Calculated properties

formula & symmetry & theory & result \\
\hline
Mn₅Ti₃O₁₆ & Cm, #8 & r²SCAN+U & mean Bader charge (Mn) 2.01 e; mean Bader charge (Ti) 2.36 e; mean Bader charge (O) -1.07 e \\
LaNi4Sb2 & P42/mnm & r2SCAN & computed band gap with spin-orbit coupling 0.00 eV \\